| Compound | System | Functional | Remark | ΔH(298 K) relative to separated reactants [kJ/mol] |
|---|---|---|---|---|
| reactant complex of the gas-phase protolysis Cu(acac)2 + HCl → Cu(acac)Cl + Hacac | doublet; Hacac: acetylacetone (enol), acac: acetylacetonate | ωB97M-V//ωB97X-D3(BJ) | not checked against measurements | -32.4 |
| product complex of the gas-phase reaction Al(CH3)3 + Si(OH)3(Si(OH)3) → Al(Si(OH)3)(CH3)2 + Si(OH)3(CH3) | singlet; second reactant: a molecular model of an oxygen vacancy, which is an Si-Si bond; surface modeled: silica | PW6B95-D3(BJ)//ωB97X-D3(BJ) | not checked against measurements | -142.0 |
| product complex of the gas-phase silylation InCp + SiH4 → In(SiH3) + CpH | singlet state | r2SCAN-D4//ωB97X-D3(BJ) | not checked against measurements | 117.6 |
| reactant complex of the gas-phase protolysis MoOCl4 + HN(CH3)2 → MoO(N(CH3)2)Cl3 + HCl | singlet state | PBE0-D3(BJ)//ωB97X-D3(BJ) | not checked against measurements | -91.3 |
| intermediate along the IrCl(CO)3 + Si2H6 → Ir(SiH3)(CO)3 + SiH3Cl silylation pathway in the gas phase | singlet, whose only reacting bonds are the old Ir-Cl and the new Ir-Si, off the path | ωB97M-V//ωB97X-D3(BJ) | not checked against measurements | -110.2 |
| product complex of the gas-phase reaction HfCpCl3 + Si(NH2)4 → Hf(NH2)CpCl2 + SiCl(NH2)3 | singlet; second reactant: a molecular model of an amino group; surface modeled: silicon nitride | r2SCAN-D4//ωB97X-D3(BJ) | not checked against measurements | -83.5 |
| reactant complex of the gas-phase abstraction CuCl + CH3 → Cu + CH3Cl | doublet state | PBE0-D3(BJ)//ωB97X-D3(BJ) | not checked against measurements | -122.6 |
| product complex of the gas-phase ligand exchange MoO2Cl2 + Al(N(CH3)2)3 → MoO2(N(CH3)2)Cl + Al(N(CH3)2)2Cl | singlet state | PW6B95-D3(BJ)//ωB97X-D3(BJ) | not checked against measurements | -222.5 |
| Ni(PF3)3···HI precursor complex on the gas-phase oxidative-addition pathway to NiHI(PF3)3 | singlet state | ωB97M-V//ωB97X-D3(BJ) (ωB97X-V for some structures) | not checked against measurements | -58.9 |
| the reactant complex of the gas-phase abstraction Mo(N(CH3)2)4 + OH → Mo(CH3NCH2)(N(CH3)2)3 + H2O | doublet | PBE0-D3(BJ)//ωB97X-D3(BJ) | not checked against measurements | -277.1 |
| gas-phase IrF6 + Zn(C2H5)2 ligand-exchange product complex before dissociation into Ir(C2H5)F5 and Zn(C2H5)F | quartet state | ωB97M-V//ωB97X-D3(BJ) | not checked against measurements; strong spin-orbit coupling is left out | -382.9 |
| the reactant complex of the gas-phase oxidative addition Ru(dmbd)(CO)2 + HI → RuH(dmbd)I(CO)2 | singlet; dmbd: 2,3-dimethylbutadiene | PW6B95-D3(BJ)//ωB97X-D3(BJ) | not checked against measurements | -62.5 |
| product-side complex along the gas-phase abstraction path from NbCl5 + CH3 to NbCl4 + CH3Cl | doublet state | ωB97M-V//ωB97X-D3(BJ) | not checked against measurements | -123.8 |
| precursor complex in the gas-phase ligand metathesis of WF6 with SiH3N(CH3)2 yielding W(N(CH3)2)F5 and SiH3F | singlet state | r2SCAN-D4//ωB97X-D3(BJ) | not checked against measurements | -23.0 |
| the reactant complex of the gas-phase oxidative addition MoCp2 + SiH2Cl2 → Mo(SiH2Cl)Cp2Cl | triplet | PBE0-D3(BJ)//ωB97X-D3(BJ) | not checked against measurements | -17.0 |
| intermediate complex in the ligand exchange IrF6 + Zn(C2H5)2 → Ir(C2H5)F5 + Zn(C2H5)F in the gas phase | quartet, whose only reacting bonds are the old Ir-F and the new Zn-F | ωB97M-V//ωB97X-D3(BJ) | not checked against measurements; strong spin-orbit coupling is left out | -202.7 |
| product complex for NH3 + SiF(OSiH3)3 → HF + Si(NH2)(OSiH3)3 in the gas phase | singlet; second reactant: a molecular model of a fluoride; surface modeled: silica | r2SCAN-D4//ωB97X-D3(BJ) | not checked against measurements | 38.2 |
| gas-phase Co(CH2CHCH2)(CO)3 + SiH2Cl2 ligand-exchange product complex before dissociation into CoH(CO)3 and SiHCl2CH2CHCH2 | singlet state | PBE0-D3(BJ)//ωB97X-D3(BJ) | not checked against measurements | -44.1 |
| intermediate minimum on the potential energy surface for the gas-phase oxidative addition MoCl4 + N2H4 → Mo(NH2)2Cl4 | triplet electronic state, with both the bonds the reaction breaks and those it forms | ωB97M-V//ωB97X-D3(BJ) | not checked against measurements | -112.1 |
| Al(CH3)3···HN(CH3)2 reactant complex on the gas-phase protonolysis pathway to Al(N(CH3)2)(CH3)2 + CH4 | singlet state | ωB97M-V//ωB97X-D3(BJ) | not checked against measurements | -116.4 |
| an intermediate of the gas-phase ligand exchange Ir(acac)(CO)2 + SiH3N(CH3)2 → Ir(N(CH3)2)(CO)2 + SiH3OC(CH3)(CHC(CH3)(O)) | singlet, with both the old and the new bonds; acac: acetylacetonate | PBE0-D3(BJ)//ωB97X-D3(BJ) | not checked against measurements | 9.2 |
| pre-reaction complex of the gas-phase ligand exchange WCl6 + AlI3 → WCl5I + AlClI2 | singlet state | PBE0-D3(BJ)//ωB97X-D3(BJ) | not checked against measurements | -56.6 |
| Mo(CO)5···CH3CH2I precursor complex on the gas-phase oxidative-addition pathway to Mo(C2H5)I(CO)5 | singlet state | ωB97M-V//ωB97X-D3(BJ) | not checked against measurements | -93.0 |
| reactant complex of the gas-phase oxidative addition Rh(Me-amd)(CO) + HCl → RhH(Me-amd)Cl(CO) | singlet; Me-amd: N,N'-dimethylacetamidinate | r2SCAN-D4//ωB97X-D3(BJ) | not checked against measurements | -74.0 |
| reactant complex (RC) for the insertion reaction Al(CH3)2Cl + SiF2 → Al(SiF2CH3)(CH3)Cl in the gas phase | singlet state | r2SCAN-D4//ωB97X-D3(BJ) | not checked against measurements | -85.0 |
| product-side complex along the gas-phase abstraction path from RhF6 + CH3 to RhF5 + CH3F | S = 1 | r2SCAN-D4//ωB97X-D3(BJ) | not checked against measurements | -279.1 |
| precursor complex in the gas-phase formation of Si(CH3)3(OSi(NH2)3) and CH3OH from Si(CH3)3(OCH3) and Si(OH)(NH2)3 | singlet; second reactant: a molecular model of a silanol on nitride; surface modeled: silicon nitride | ωB97M-V//ωB97X-D3(BJ) | not checked against measurements | -29.2 |
| reactant complex of the gas-phase protolysis Ir(EtCp)(chd) + HCl → Ir(chd)Cl + EtCpH | singlet; EtCpH: 1-ethylcyclopentadiene, chd: 1,3-cyclohexadiene | ωB97M-V//ωB97X-D3(BJ) | not checked against measurements | -25.4 |
| intermediate complex in the ligand exchange Al(CH3)3 + BH3 → AlH(CH3)2 + BH2CH3 in the gas phase | singlet, both breaking and forming bonds present | PW6B95-D3(BJ)//ωB97X-D3(BJ) | not checked against measurements | -143.8 |
| pre-reactive complex for the protonolysis reaction CuCl + N2H4 → Cu(NH2NH) + HCl in the gas phase | singlet state | PBE0-D3(BJ)//ωB97X-D3(BJ) | not checked against measurements | -161.0 |
| the reactant complex of the gas-phase ligand exchange Si(CH3)4 + AlCl3 → SiCl(CH3)3 + Al(CH3)Cl2 | singlet | r2SCAN-D4//ωB97X-D3(BJ) | not checked against measurements | -36.7 |
| reactant complex of the gas-phase ligand exchange Ni(CH2CHCH2)Cp + AlH3 → NiH(CH2CHCH2) + AlH2Cp | singlet state | PBE0-D3(BJ)//ωB97X-D3(BJ) | not checked against measurements | -45.5 |